First-principles data

At the DFT-HSE06 level, Cr6AlGe (Pm-3, cubic) (using the Mo6AlGe cell parameters) shows a calculated band gap of 0.00 eV. At the DFT (LDA) level, Ge2As2Te5 (P-3m1) (-1.5% uniaxial strain along [11-20]) shows a volume per atom of 26.3 Å³/atom. According to r2SCAN+rVV10, NiAs-type AlP (P63/mmc) (at 2 GPa) has a volume per atom of 15.6 Å³/atom. At the PBE0 level, Ag3InGa2Te6 (C2, monoclinic) (remark: doubtful: it includes the strain energy of another functional's geometry) shows a mixing enthalpy with respect to P-4m2 AgGaTe2 and P-4m2 AgInTe2 of -1.250 meV per atom. According to HSE06+D3(BJ), ZrTiHfS6 (Cm, monoclinic) has a calculated band gap of 1.03 eV. According to optB88-vdW, ZrTiSe4 (P2/m) has a calculated band gap of 0.00 eV. At the WC level, CsAg2Br3 (Immm, orthorhombic) (using the CsAg2Cl3 cell parameters) (remark: without LO-TO splitting) shows a top zone-centre optical mode of 198 cm^-1. According to QSGW, Ba2AlTaO6 (Fm-3m, cubic) has a calculated band gap of 6.39 eV. At the DFT-PBEsol level, Mg2Ni3As (R-3m, rhombohedral) shows an electronic DOS in a window of about ±0.2 eV centered on the Fermi energy of 0.530 states/eV per atom, a G_VRH of 69.52 GPa, a Young's modulus (Voigt–Reuss–Hill average) of 177.5 GPa, an elastic tensor component C11 of 222.6 GPa, an elastic tensor component C12 of 75.69 GPa and an elastic tensor component C13 of 81.07 GPa. At the rVV10 level, CSbO3 (R-3m, rhombohedral) shows a highest Γ-point phonon frequency of the simulation cell of 1415 cm^-1. According to DFT (LDA), CoCuAu8 (Cmmm) (remark: not the ground state) has a net magnetization of 0.14 μ_B/atom. At the DFT-HSE06 level, CaPtSiGe2 (I4mm, tetragonal) (+2.4% (110) biaxial strain) shows an electronic DOS in a window of about ±0.2 eV centered on the Fermi energy of 0.259 states/eV per atom, an E_strain of 10.13 meV per atom and an avg. in-plane stress (+ = tension) of 3.555 GPa. At the revTPSS level, AlB4P3As2 (R3m, rhombohedral) (1.5 GPa) shows a calculated band gap of 0.17 eV. At the HISS level, BaScLiSSe2 (Cmcm) shows a calculated E_g (direct) of 2.793 eV. According to rVV10, BaPbI (R-3m, rhombohedral) (under uniaxial strain of +1% in the [11-20] direction) (remark: without LO-TO splitting) has a top zone-centre optical mode of 113 cm^-1. At the MACE-MPA-0 (machine-learned potential) level, V3Si2Ge4 (C2, monoclinic) shows a v_t (polycrystal) of 4.234 km s⁻¹ and a θ_D from elastic constants of 579.9 K. According to DFT-HSE06, In4PAsBi2 (P-42m) has a calculated band gap of 0.00 eV. At the DFT-PBEsol level, CrIr5 (Cmmm, orthorhombic) (remark: without LO-TO splitting) shows a top zone-centre optical mode of 251 cm^-1. At the r2SCAN+SOC level, NiPtPd8Bi2 (C2/m, monoclinic) (1.5 GPa) shows an electronic DOS in a window of about ±0.4 eV centered on the Fermi energy of 0.820 states/eV per atom. According to r2SCAN+rVV10, VTe2 (R3m, rhombohedral) (using the TaTe2 cell parameters) has an electronic DOS in a window of about ±0.2 eV centered on the Fermi energy of 0.269 states/eV per atom, an average band velocity magnitude at E_F of 2.075 10⁵ m/s, a spin polarisation of the electronic states near the Fermi level of 76.33 % and a max. atomic spin moment m_s of 1.356 μ_B. At the DFT-HSE06 level, LiMgPtAs (F-43m, cubic) (remark: without LO-TO splitting) shows a top zone-centre optical mode of 338 cm^-1. According to r2SCAN+D3(BJ), Be4TeSe3 (Amm2, orthorhombic) has a highest Γ-point phonon frequency of the simulation cell of 573.1 cm^-1 and a mixing enthalpy with respect to P42/mnm BeSe and P42/mnm BeTe of 30.64 meV per atom. At the DFT-HSE06 level, Mg3Cd5S5Te3 (P3m1, trigonal) shows a calculated E_g (direct) of 0.964 eV. According to DFT-r2SCAN, InGa3PSb3 (Pmm2, orthorhombic) (using the InAl3PSb3 cell parameters) has a lowest zone-center optical phonon frequency (negative if imaginary) of 40.50 cm^-1. At the MACE-MPA-0 (machine-learned potential) level, HfPdZn2 (F-43m, cubic) shows a bulk modulus B of 126 GPa. According to DFT-HSE06, Pb2Sn3HgS6 (Cm) has a calculated band gap of 1.06 eV. At the DFT-r2SCAN level, InGaN2 (R-3m) (+1.6% biaxial strain in the (10-10) plane, other dimensions held) shows an average nearest-neighbor distance of 2.188 Å, a shortest In–neighbor distance in the first coordination shell of 2.317 Å and a maximum distance from In to its first-shell neighbors of 2.335 Å. According to DFT-PBEsol, orthorhombic BeSiN2 (Pna21) (-1.6% biaxial strain in the (001) plane) has a static dielectric constant ε_0 of 8.5. According to HISS, MoIr3 (P63/mmc, hexagonal) (+1.5% (0001) biaxial strain) (remark: without LO-TO splitting) has a top zone-centre optical mode of 220 cm^-1. At the DFT-HSE06 level, ZrV2S2Se4 (C2/m, monoclinic) shows a calculated band gap of 0.00 eV. At the PET-OMat-S (machine-learned potential) level, YScAg4 (Cmmm, orthorhombic) shows a volume per atom of 20.4 Å³/atom. At the DFT-PBEsol level, TiRh2Sn (I4/mmm, tetragonal) (remark: without LO-TO splitting) shows a top zone-centre optical mode of 253 cm^-1.